Computed values

DFT-r2SCAN run on CuAg3Si2Se6 (P1) finished: lowest optical phonon at the zone centre (negative if imaginary) = 26.19 cm⁻¹
DFT (LDA) run on Al4PAs2Sb (I-4), on the lattice of Ga4PAs2Sb finished: calculated band gap = 1.0 eV
SevenNet-0 (machine-learned potential) run on Zn5S2SeTe2 (Cm), -2% biaxial strain in the (001) plane finished: lowest optical phonon at the zone centre (negative if imaginary) = 43.77 cm⁻¹
DFT-PBEsol run on VZn3 (Pm-3m) finished: resistivity at 300 K = 11 μΩ cm
HISS run on CdZn2Se3 (P3m1), at 4.5 GPa finished: volume = 23 Å³/atom
MACE-MPA-0 (machine-learned potential) run on Ag3BiSe4 (C2/m) finished: volume = 24 Å³/atom
PET-MAD-S 1.6 (machine-learned potential) run on AgHBrI (Pm) finished: volume = 29 Å³/atom
DFT (LDA) run on ZrAg2In (P2/m) finished: calculated band gap = 0.0 eV
DFT-PBEsol run on Hg4S3Te (R3m) finished: formation energy = -0.2 eV/atom
DFT-PBEsol run on RaCd2Sb2 (P-3m1), at 6 GPa (remark: without LO-TO splitting) finished: highest zone-center phonon = 165 cm-1
DFT (LDA) run on 4H-tin disulfide (P63mc), +1% biaxial strain in the (0001) plane finished: volume = 22 Å³/atom
DFT-PBEsol run on SrSnAs (P21/m) finished: lattice constant a = 4.276 Å, lattice constant b = 4.187 Å, lattice constant c = 9.685 Å, density = 5.522 g/cm³, mean distance to the nearest neighbour = 2.926 Å, mean distance from As to its 2 nearest neighbours = 2.532 Å